Compound; Symmetry; Theory; Average net Bader charge per Hf atom [e]; Average net Bader charge per Co atom [e]
Hf₂Co₁₇; #166; r²SCAN; 1.73; -0.20